Task: estimate the HSE06@PBE result for GaAl3As2P2 (space group Pm, monoclinic) (uniaxial [010] strain of -4.5%).
Answer: computed smallest direct gap 1.754 eV